Simulation summary

Task: estimate the LDA result for NbRuO₄ in Cmmm.
Answer: calculated bandgap energy 0.00 eV

Q: What does r2SCAN give for ZnCdIn₄Se₈ in C2 (uniaxially strained by +1% along [001])?
A: The electron effective mass m* is 0.15 m_e.

Task: estimate the GW (G₀W₀@LDA) result for TiSiO₄ (titanium orthosilicate) in F4̄3m (initialized in the F4̄3m phase).
Answer: calculated bandgap energy 7.25 eV

Q: What does Stillinger-Weber (force field) give for Cd₂HgSTe₂ in P3m1 (remark: without LO-TO splitting)?
A: The highest Γ-point phonon frequency is 337 cm^-1.

Q: What does optB88-vdW give for B2 InY in Pm-3m?
A: The density of electronic states g(E) within roughly 0.2 eV on either side of the Fermi level is 0.534 states/eV per atom and the mean Fermi velocity ⟨v_F⟩ is 4.246 10⁵ m/s.

Q: What does r2SCAN give for Ti₄CN₃ in Cmmm?
A: The mean atomic volume is 9.7 Å3/atom.

Q: What does rVV10 give for Ge₂In₂O₅ in P3̄m1?
A: The formation energy from the elements is -1.22 eV/atom.

Q: What does PBEsol give for B1 zinc oxide (remark: doubtful)?
A: The polycrystalline Poisson's ratio ν (Hill average) is 0.335 and the longitudinal wave speed c_L in a polycrystal is 6.354 km/s.
Experiment gives ZnO (hexagonal, P63mc) a Poisson's ratio of 0.358 (polycrystal, 293 K). Experiment gives ZnO (hexagonal, point group 6mm, P63mc) a longitudinal speed of sound of 6400 m/s (single crystal, extensional mode).

Task: estimate the PBE result for layered perovskite Sr2MoO4 in I4/mmm (-1.2% uniaxial strain along [110]).
Answer: density of electronic states g(E) within roughly 0.2 eV on either side of the Fermi level 0.341 states/eV per atom

Task: estimate the rev-vdW-DF2 result for HfTaC₂ in P2/m (P2/m ordering) (remark: doubtful: it includes the strain energy of another functional's geometry).
Answer: formation energy from the elements -0.91 eV/atom

Q: What does HSE06 give for cubic strontium titanate in Pm3̄m (+2% biaxial strain in (111), no Poisson relaxation)?
A: The calculated bandgap energy is 3.01 eV.
Experiment gives unstrained SrTiO3 (Pm-3m) a band gap of 3.2 eV (298 K).

Q: What does PET-MAD-S 1.6 (machine-learned potential) give for Re₂Cr in P3̄m1?
A: The mean atomic volume is 13.9 Å3/atom.

Q: What does PBEsol give for HfSi₂N₄ in Cc (6 GPa)?
A: The mean atomic volume is 10.3 Å3/atom.

Task: estimate the LDA result for NiCu in Cmmm (remark: doubtful: the average over energy may be far from the value at the Fermi level itself, and can even change the other way).
Answer: density of electronic states g(E) within roughly 0.2 eV on either side of the Fermi level 0.879 states/eV per atom

Task: estimate the LDA result for Nb₂O₅ (niobium pentoxide) in I4/mmm.
Answer: calculated bandgap energy 0.97 eV
Measurements on Nb2O5 (phase not stated) find a band gap of 3.4 eV (approximate).

Q: What does PBEsol give for TaW₂MoC₄ in Amm2?
A: The formation energy from the elements is -0.23 eV/atom.

Q: What does PET-MAD-S 1.6 (machine-learned potential) give for TlPbI₂Br in P4/mmm (6 GPa)?
A: The mean atomic volume is 37.8 Å3/atom.

Q: What does rigid-ion Morse (force field) give for Si₂GeO₆ in C222 (+2% biaxial strain in (001), no Poisson relaxation)?
A: The strain energy per atom is 9.722 meV atom⁻¹ and the average in-plane stress (tensile positive) is 5.065 GPa.

Q: What does LAK give for TiMoN in I4̄m2 (-0.8% (001) biaxial strain)?
A: The density of electronic states g(E) within roughly 0.2 eV on either side of the Fermi level is 0.420 states/eV per atom.

Task: estimate the PET-OMat-S (machine-learned potential) result for Mn₂AuSi in P4/mmm.
Answer: formation energy from the elements -0.12 eV/atom

Task: estimate the PBE result for MgZnO2 in R-3m.
Answer: relative energy vs. the Pmn21 polymorph 41.89 meV atom⁻¹

Task: estimate the PBEsol result for Cu2CdTiS4 in I-42m (-0.75% biaxial strain in the (110) plane).
Answer: lattice strain perpendicular to the (110) planes 0.845 %

Q: What does PBE give for Ba₃SrO₂Cl₄ in Cm (remark: doubtful)?
A: The reciprocal of the direction-averaged inverse hole effective mass is 8.486 m_e.

Q: What does HSE06 give for InBN2 in P3m1?
A: The calculated bandgap energy is 0.87 eV.